Calculated properties

Within TASK, Ti2MoGe6 (No. 21) (+1% equibiaxial strain in (001)) is found to have a theoretical electronic band gap of 0.00 eV.
Sn4S3Te (No. 38) (-0.8% equibiaxial strain in (100)) was studied in r²SCAN, where its lattice parameter a equals 4.180 Å, its unit-cell parameter b equals 11.88 Å, its length of lattice vector c equals 8.679 Å, its density equals 5.384 g/cc, its average nearest-neighbor distance equals 2.806 Å and its minimum first-shell distance around S equals 2.737 Å.
Ni9ZnSn2 (No. 123) was studied in HSE06, where its theoretical electronic band gap equals 0.00 eV.
ZrCo5 (Cmmm) was studied in r²SCAN (remark: doubtful), where its atomic volume equals 12.4 A^3/atom.
Within r²SCAN, HfZr2Pt4Ge4 (Immm) (at 8 GPa) is found to have a lattice parameter a of 4.032 Å, a unit-cell parameter b of 6.803 Å, a length of lattice vector c of 13.21 Å, a density of 13.12 g/cc, an average nearest-neighbor distance of 2.544 Å and a minimum first-shell distance around Zr of 2.891 Å.
Within HSE06+D3(BJ), Nb2SSe3 (No. 156) is found to have a theoretical electronic band gap of 0.00 eV.
Within r²SCAN, Ni3In2Sn3 (R-3m) is found to have a density of states within about 0.2 eV of the Fermi energy of 0.486 states/eV per atom.
HfAgSiAs (P4/nmm) (on the lattice of HfCuSiAs) was studied in r²SCAN, where its density of states within about 0.2 eV of the Fermi energy equals 0.192 states/eV per atom.